{"formula": "cubic ordered CdTe0.75S0.25", "sg": "P-43m", "xc": "DFT-PBE", "remark": "doubtful: it includes the strain energy of another functional's geometry", "energy of mixing from CdS and CdTe in the F-43m structure [meV/atom]": 26.94}
{"formula": "Cd2TeS", "sg": "P-4m2", "xc": "DFT (LDA)", "energy of mixing from CdS and CdTe in the F-43m structure [meV/atom]": 38.29}